Computed values

rev-vdW-DF2 gives the surface reaction PtHF5(ads) + H(ads) → PtF5(ads) + H2(ads) on Pt(111) (remark: this method puts whole depositions too far uphill) a ΔEr (each adsorbed species calculated separately) of 0.68 eV. LDA gives monoclinic (P21/c) HfO2 with N on 3.12% of the anion sites and F on 3.12% of the anion sites (stress-free, Hf32O60N2F2 cell) (remark: not checked against measurements) a relative energy with respect to the ferroelectric Pca2_1 phase of -56.8 meV per formula unit. r²SCAN+rVV10 gives W(CO)6 over fluorinated rutile TiO2(110) bearing F at 5.2 nm⁻² in terminal and 5.2 nm⁻² in bridging sites (associative (non-dissociative) adsorption at 0.87 nm⁻²) (remark: the gap nearly closes, so it's sensitive to the cell and method; the surface is metastable, as it has a lower form) a net Bader charge of the adsorbate of 0.10 e and a VL shift upon adsorption of -0.32 eV. PBEsol on HSE06 geometries gives a chlorine dopant on an oxygen site complexed with a fluorine dopant on an oxygen site (ClO–FO) in monoclinic ZrO2 (charge -1, spin 1/2, on the O site with 3 Zr at a mean 2.09 Å and the O site with 3 Zr at a mean 2.09 Å, about C1 symmetry, nucleus: Zr with 7 O at 2.06 to 2.29 Å, 3.26 Å from the atom with the most spin) (remark: not checked against measurements; this charge is never the stable one) a quadrupole interaction constant eQV_zz/h for zirconium-91 of -19.9 MHz. RPBE//rev-vdW-DF2 gives the reaction Al(CH3)3* → Al(CH3)2* + CH3* on Al-terminated D023-ZrAl3(110) (remark: it probably has a faster way to split; further bonds break past the saddle) an Ea from the adsorbed reactant of 0.01 eV and an apparent activation barrier, referenced to the gas-phase reactant of -0.35 eV. transition-state theory on r²SCAN+rVV10 predicts that the reaction O-BCl2* + H2O → O-BCl(OH)* + HCl (co-reactant's ligand exchange; following O-H* + BCl3 → O-BCl2* + HCl; the grafted B is bonded to one O of the surface) on hydroxylated α-Al2O3(0001) surface with 15.3 nm⁻² of bridging OH (1.37 nm² supercell) (remark: this method missed its lab check on barriers; a lower path may exist) has a log10 surface reaction rate constant (s⁻¹, from the adsorbed state, 300 °C) of 7.8 and a log10 surface reaction rate constant (s⁻¹, from the adsorbed state, 400 °C) of 8.3. r²SCAN+rVV10 predicts that the band of the symmetric Si-C stretch of CH3 bonded to Si (one mode per cell) on amorphous SiO2 with 4.1 Si-CH3 per nm² (cell area 1.5 nm²) (remark: not checked against measurements; one small patch, and a learned potential made the glass; less sure, as it couples to atoms that were held) has an out-of-plane IR intensity per cell of 2.0 km/mol. PBE0-D3(BJ)//ωB97X-D3(BJ) predicts that the gas-phase dissociative ionization e⁻ + GaCl2(iPr-amd) → GaCl2⁺ + iPr-amd + 2 e⁻ (iPr-amd: N,N'-diisopropylacetamidinato) (remark: not checked against measurements) has a thermochemical threshold Eth(0 K) of 12.34 eV.